Computed values

When VNbTa₂O₁₀ [Pm, no. 6] is calculated with DFT-PBEsol (remark: doubtful: the cell isn't fully relaxed), the Ta₃NbO₁₀–NbV₃O₁₀ mixing energy (Pm endmembers as reference) is 11.99 meV/atom.